Calculated properties

Compound; Space group; System; Method; Result
GaAlP2; P3m1; Cd substituting for Al, 1 in 9; PBEsol; "a-axis lattice constant 3.859 angstrom; lattice parameter c 6.355 angstrom; avg. dopant–NN distance (4 neighbors) 2.489 angstrom; per-atom volume change ΔV/V0 0.912 %"
trigonal InGaS2; P-3m1; -; r2SCAN+D3(BJ); "a-axis lattice constant 3.714 angstrom; lattice parameter c 16.00 angstrom; density 4.322 g/cm^3; ⟨dNN⟩ 2.428 angstrom; mean interlayer distance 8.000 angstrom"